DFT results

a-Si3N4 with an areal density of 4.3 per nm² for NH2 and 4.3 per nm² for NH, reaction [C2H4S2]H* + Ru(EtCp)2 → [C2H4S2]Ru(EtCp)* + EtCpH (Ru(EtCp)2 = bis(ethylcyclopentadienyl)ruthenium) at a full inhibitor layer of 1,2-ethanedithiol (bound by ethanedithiol + NH2* → C2H5S2* + NH3; 3.4 per nm²), less one molecule per cell,, at a gas pressure of 10 Pa, in a 1.16 nm² simulation cell by transition-state theory on r2SCAN+rVV10 (remark: not checked against measurements; its edge-sharing tetrahedra may be unusually reactive; one patch of a glass that a learned potential made; the reference layer relaxed to a lower form; the slab has a lower form; with estimated vibrations) => Arrhenius activation energy of desorption of the gaseous product (250 °C) 1.98 eV, log10 of the prefactor of desorption of the gaseous product in s⁻¹ (250 °C) 18.4, log10 of the rate constant of desorption of the gaseous product in s⁻¹ (250 °C) -0.6